Computed values

La2O3 (0001) facet (hexagonal phase, hydroxylated with OH, rearranged) with F in place of OH at an areal density of 7.5 nm⁻², 1.20 nm² slab cell
functional: r2SCAN+rVV10
remark: from a provisional projection
back-bond strength as mean ICOHP before modification, La–O bonds that stay intact at surface La bonding to 2 added F: -3.32 eV
mean ICOHP per intact La–O back bond in the modified surface, surface La carrying 2 added F: -3.35 eV

a-SiO2 with an OH site density of 4.1 sites/nm², reaction O-H* + RuO4 → O-RuO3(OH)*, in-plane cell area 1.45 nm²
functional: r2SCAN+rVV10
remark: one patch of a glass that a learned potential made; the slab has a lower form
length of the new H-O bond in the product: 0.97 Å
length of the new Ru-O bond in the product: 2.06 Å

H-terminated Si(001)-(2×1), reaction Si3H8(g) + H* → SiH3* + Si2H6(g) (exchange with a surface group; the molecule's Si atom gives one of its own H atoms to the leaving group, and takes the surface's) at a surface Si atom, in-plane supercell area 2.36 nm²
functional: r2SCAN+rVV10
remark: not checked against measurements
activation barrier from the adsorbed state: 1.87 eV
energy of the transition state above the separated reactants: 1.44 eV
E_b,rev referenced to the adsorbed products: 1.94 eV
energetic span of the reaction path, desorption included (largest rise from any state to a later one): 1.87 eV

Mo(110) (clean surface), reaction InMe3 → InMe2* + Me* (InMe3 = trimethylindium) at a full inhibitor layer of butanethiol (bound by BuSH → C4H9S* + ½ H2; 5.9 per nm²), 10 Pa gas pressure, 1.54 nm² cell
functional: transition-state theory on rev-vdW-DF2//r2SCAN+rVV10
remark: not checked against measurements; a higher saddle may lie on the way; from a constrained structure, not a true saddle; the inhibitors move aside, over an unknown barrier; the product can fall back, so it assumes a further step that takes 1 s; with estimated vibrations
lg(r_net / s⁻¹) per site, competing pathways excluded, T = 150 °C: -31.5
lg(r_net / s⁻¹) per site, competing pathways excluded, T = 250 °C: -28.3
lg(r_net / s⁻¹) per site, competing pathways excluded, T = 350 °C: -26.1

baddeleyite (zirconia), Al replacing Zr, charge +1, spin 1, about C1 symmetry, nucleus: Zr with 7 O at 2.03 to 2.28 Å, 2.28 Å from the atom with the most spin
functional: r2SCAN on HSE06 geometries
remark: a lower, rearranged state exists
quadrupolar coupling constant of ⁹¹Zr: -42.6 MHz
atomic spin population (Voronoi partitioning): -0.023 electrons

a Si dangling bond (backed by one Ge, one O and one Si) near the interface of HfO2/SiO2 on Si0.5Ge0.5(001) strained to Si, 0.7 Å into the Si0.5Ge0.5 from interface 1, the upper (001) face of Si0.5Ge0.5 against SiO2, total charge 0, reaction: Si• + HF → Si-F + H
functional: LC-ωPBE
remark: one path at one site in one model; the released atom ends up bonded, not free; an end point may not be fully relaxed; not checked against measurements
energy of the initial state with respect to the neutral dangling bond plus free HF: -0.02 eV
saddle-point energy relative to the neutral dangling bond and HF at infinite separation: 1.45 eV
final-state energy on the reaction path, measured from the unreacted neutral dangling bond and isolated HF: -0.70 eV
ΔE of reaction, isolated reactants to isolated products: -0.22 eV

first transition state in the aqueous cleavage of the Si-N bond of Si(NH2)3-NHBH2 (a cluster model of SiBN) by acid hydrolysis with H3O⁺, 3 further explicit waters, etchant at 1 mol/L, associative path; at this point: Si-O forms
functional: ωB97M-V/SMD//B3LYP-D4
Si(central)–N(leaving) Wiberg index: 0.72
net atomic charge of the silicon centre from intrinsic atomic orbitals: 1.77 e
charge of the departing N atom in the intrinsic atomic orbital basis: -0.95 e
Si-O Wiberg bond order (forming bond): 0.11

gas-phase reaction W(PF3)5 → W(PF3)4 + PF3
functional: a collision-limit estimate on PBE0-D3(BJ)
remark: not checked against measurements
log10 of the upper-bound first-order rate constant (s⁻¹) in the high-pressure limit at 200 °C: -3.9
log10 of the upper-bound first-order rate constant (s⁻¹) in the high-pressure limit at 300 °C: -0.1
log10 of the upper-bound first-order rate constant (s⁻¹) in the high-pressure limit at 400 °C: 2.6